First-principles data

r2SCAN run on Ga7AlAs8 (F-43m), Ru on Ga's site, an ordered alloy, on the 4a site with 4 As neighbours at a mean 2.46 Å finished: Bader charge of the Ru atom (defect charge +1) = 0.13 e, Bader charge of the Ru atom (defect charge 0) = 0.10 e, Bader charge of the Ru atom (defect charge -1) = 0.01 e